First-principles data

crystal, symmetry, case, theory, remark, result
In₅GaSb₆(100) surface, "C2, monoclinic", thickness t = 13.7 Å, PBEsol+D3(BJ), -, electron affinity 3.9 eV
EuMoO4, I41/a, -, r²SCAN, -, net magnetic moment 1.2 μB per atom
RhCo, P4mm, -, PET-OMat-S (machine-learned potential), -, elastic constant C44 155.4 GPa; Poisson's ratio (Hill average) 0.181; longitudinal speed of sound in a polycrystal 5.192 km/s; transverse speed of sound in a polycrystal 3.240 km/s; elastic Debye temperature 457.2 K
InCu₃Ga₄O₈, "Pmm2, orthorhombic", "point defect Pb_Ga (site 1 of 2), 1 in every 8 substituted", MACE-MPA-0 (machine-learned potential), -, substitution energy 3.9 eV
NiAu₂In(100) surface, "I4/mmm, tetragonal", thickness t = 4.0 Å, r²SCAN, -, surface energy 0.9 J/m²
Hf₂N₂O(010) surface, "P2₁/m, monoclinic", thickness t = 5.1 Å, SevenNet-l3i5 (machine-learned potential), -, surface energy 1.9 J/m²
Nb4Mo3Rh, Pmmm, "Sc substituting for Nb (next to 4 Mo and 4 Rh), 1 in 16", HSE06, -, substitution energy -0.2 eV
RhNiSi2Ge2, Cm, -, r²SCAN, -, volume 15 Å³ per atom
ThCr2Si2-type LaCo2P2, I4/mmm, "Ni substituting for Co, 25% Ni", PBEsol, -, density of states within about 0.4 eV of the Fermi level 0.803 states/eV per atom; net spin moment of the cell 1.83 μB; largest spin moment on one atom 0.545 μB
Rb₂NaMnH₆, "P-3m1, trigonal", -, r²SCAN+SOC, -, "largest spin moment on one atom 2.082 μB; largest orbital moment on one atom, in size 0.013 μB"
MgCd7O8, P3m1, "Cu substituting for Cd (site 1 of 3), 14.3% Cu", HSE06, -, theoretical widest gap near the Fermi level 1.174 eV; theoretical gap between filled and empty levels 1.174 eV; net spin moment of the cell 1 μB; largest spin moment on one atom 0.779 μB
Ti₂MnIr₂NiAl₂, "P-4m2, tetragonal", "point defect Pt_Ir (site 1 of 2), 1 in every 8 substituted", r²SCAN, -, lattice constant a 4.208 Å; lattice constant c 6.057 Å; mean distance from the doped site to its 8 nearest neighbours 2.600 Å; change in volume per atom 0.289 %
SrCa2Te3, Immm, "(010) surface, 6.4 Å film", HSE06, -, theoretical band gap 2.8 eV
SrCoRh₄P₂, "Immm, orthorhombic", -, r²SCAN, -, transverse speed of sound in a polycrystal 2.810 km/s; elastic Debye temperature 379.2 K
V₂MoMn, "Fm-3m, cubic", -, PBEsol, -, lowest optical phonon at the zone centre (negative if imaginary) 251.1 cm⁻¹
ordered HfTa₀.₅Nb₀.₅O₄, "Cmm2, orthorhombic", -, SevenNet-l3i5 (machine-learned potential), -, shear modulus (Hill average) 68.83 GPa; Young's modulus (Hill average) 186.5 GPa; Poisson's ratio (Hill average) 0.354; longitudinal speed of sound in a polycrystal 6.037 km/s; transverse speed of sound in a polycrystal 2.866 km/s; elastic Debye temperature 413.3 K
Pd₆AuCu₂Sn₃, "Pmmm, orthorhombic", "point defect Ga_Cu, 25% Ga doping", rev-vdW-DF2, -, density of states within about 0.4 eV of the Fermi level 0.439 states/eV per atom
YNi₄Zn₈, "C2/m, monoclinic", "point defect Pd_Ni, 1 in every 8 substituted", LDA, -, density of states within about 0.4 eV of the Fermi level 0.511 states/eV per atom
Sc2Ir5B4, Fmmm, "neutral B vacancy, 33-atom cell, from the pure elements", PBEsol, -, formation energy 1.1 eV
TiMnTe₄, "P-3m1, trigonal", "point defect V_Ti×, supercell size: 24 atoms", PBEsol+DMFT, -, largest lasting moment of a d shell in the paramagnet 3.144 μB; largest instantaneous moment of a d shell 3.367 μB
Zr₆RhSb₂, "P31m, trigonal", -, mBEEF, -, density of states within about 0.4 eV of the Fermi level 0.805 states/eV per atom
ordered Rb₀.₅K₀.₅CdAs(11-20) surface, "P-3m1, trigonal", thickness t = 4.5 Å, r²SCAN, -, surface energy 0.4 J/m²
Zr₄AuC₂As, "P-6m2, hexagonal", "point defect Hf_Zr (site 2 of 2), 1 in every 16 substituted", PBEsol, -, density of states within about 0.4 eV of the Fermi level 0.538 states/eV per atom
Mg₄Y₃Cu₂, -, "slab cut parallel to the (001) plane, ≈8-Å-thick layer, indices in the ordered crystal's lattice basis", WC, -, work function 2.4 eV
HgZn₂SeTe₂, "P1, triclinic", "point defect V_Se× (site 1 of 2), 24-atom simulation cell, with respect to the elemental phases", vdW-DF3-opt1, doubtful: it includes the strain energy of another functional's geometry, formation energy 1.8 eV
CsNpCuS3, Cmcm, "Co substituting for Cu, 1 in 6", PET-OMat-S (machine-learned potential), -, substitution energy 0.4 eV
WFe₅Al₄(101) surface, "P4/mmm, tetragonal", thickness t = 11.3 Å, PBEsol, -, net magnetic moment 0.4 μB per atom
Ru₄Rh₅, "I4/mmm, tetragonal", -, optB88-vdW, -, density of states within about 0.4 eV of the Fermi level 1.028 states/eV per atom
HfZr₂S₄Se₂, "P-3m1, trigonal", -, MN12-SX, -, theoretical widest gap near the Fermi level 1.473 eV; theoretical gap between filled and empty levels 1.473 eV
CsLiFeS2, Cmme, "As substituting for S, 1 in 12", r²SCAN, -, net spin moment of the cell 23 μB; largest spin moment on one atom 3.396 μB
TbScGe, -, "slab cut parallel to the (001) plane, ca. 8 Å thick, outermost terbium exchanged for erbium", PBEsol, -, mean distance to the nearest neighbour 2.926 Å; height between the outermost atoms 5.264 Å; distance from a replaced site to the nearest atom of the rest of the film 3.034 Å
Mg₆ZnAl, "P3m1, trigonal", "point defect Mg_Zn×, supercell size: 72 atoms", r²SCAN, -, mean outward shift of the defect site's first shell of neighbours 0.060 Å; largest shift of a host atom 0.065 Å